Calculated properties

According to r2SCAN+rVV10, the band of the skeletal bend at C bonded to four Si (mixed with the C-Si stretch of SiH3 bonded to C; one mode per cell) at the reacting site after the step SiH4(g) → SiH3* + H* (at the two atoms of one dimer (bare Si and bare C)) on clean, 2×1-reconstructed (001) face of silicon (2.4 nm² per periodic cell) (remark: the structure has an imaginary mode, so may not be a minimum; the product may have lower forms) has a ν̃_harm of 746 1/cm.

According to rev-vdW-DF2, the band of the O-H stretch of OH bonded to Si (2 modes per cell) at the reacting site before the step O-H* + SiMe3Cl → O-SiMe3* + HCl on SiO2 (amorphous, surface OH: 4.1 nm⁻²) (1.5 nm² per periodic cell) (remark: such values missed their lab check in r2SCAN+rVV10; one small patch, and a learned potential made the glass) has a harmonic vibrational frequency (intensity-weighted average) of 3718 1/cm.

According to r2SCAN, the Cl(O)–H(i) pair in corundum (Al2O3) (charge 0, C1 symmetry, local vibrational mode: the highest of 3, an asymmetric Al-H-Al stretch) (remark: rough, as the stretch pulls hard on its neighbours) has a ν_harm of 2540 1/cm, a harmonic mode frequency ω (80-site supercell, Brillouin zone sampled at one point) of 2506 1/cm and an ω_harm (defect H → D) of 1812 1/cm.

At the RPBE at r2SCAN's lattice level, C on Si's site next to Mg on Si's site in 4H-SiC (P63mc) (4H polytype, charge 0, C1 but nearly Cs symmetry, local vibrational mode: the highest of 4, mainly a stretch of C-C) (remark: the ground state's spin is unsure) shows a ν_harm of 1216 1/cm.

According to rev-vdW-DF2, the band of the N-C stretch of CH2 bonded to C and N (mixed with the N-C stretch of CH3 bonded to N; rock of CH3 bonded to C; 2 modes per cell) at the reacting site after the step N-H* + Hf(NEtMe)4 → N-Hf(NEtMe)3* + HNEtMe on β-Si3N4(0001) with surface densities of 6.0 nm⁻² for NH2 and 6.0 nm⁻² for NH (1.5 nm² per periodic cell) (remark: such values missed their lab check in r2SCAN+rVV10; the product may have lower forms) has a harmonic vibrational frequency (intensity-weighted average) of 1128 1/cm.

At the r2SCAN level, interstitial H next to interstitial H in monoclinic HfO2 (P21/c) (charge 0, C1 symmetry, local vibrational mode: the 2nd highest of 4, a rattling of H2 mixed with its rotation, which is far from harmonic) shows a ν_harm of 1249 1/cm and a harmonic vibrational frequency of the doubly deuterated defect (both H → D) of 892 1/cm.

According to r2SCAN+rVV10, a loss peak (mostly the O-H stretch of OH bonded to two Zr) in the infrared difference spectrum (after less before, reacting groups only, field normal to the surface, 20 cm-1 line width) of the step O-H* + SiMe3(NMe2) → O-SiMe3* + HNMe2 on hydroxylated (-111)-oriented monoclinic ZrO2 surface with 4.5 × 10¹⁴ bridging OH/cm² (1.3 nm² per periodic cell) (remark: such values missed their lab check in r2SCAN+rVV10; the product may have lower forms) has a ν̃_harm of 3777 1/cm.

At the ωB97X-D3(BJ) level, gaseous AlFBr⁻ (singlet, anion of: bromofluoroaluminium) shows a harmonic frequency ω_1 (of 3 modes, lowest first) of 157 1/cm, a harmonic frequency ω_2 (of 3 modes, lowest first) of 273 1/cm and a harmonic frequency ω_3 (of 3 modes, lowest first) of 674 1/cm.